Compound  Case  Method  Remark  ¹¹⁵In NQCC (C_Q) [MHz]
amorphous InGaZnO4 of low density (4.75 g/cm³)  In atom (bonded to 6 O; 4.00 Å from the defect) at an O vacancy holding one H (charge -1; as H on metal; the missing O was bonded to 1 In, 1 Ga and 2 Zn; nearest metals Zn at 1.7 Å, Ga at 2.0 Å, Zn at 2.3 Å, In at 2.5 Å and Zn at 3.2 Å)  HSE06 on r2SCAN geometries  such values missed their lab check, which had only other elements; a learned potential made the glass; it may ionize in a larger cell; metals trap two of the electrons, and in HSE06 such forms are almost never as stable as charge +1  -215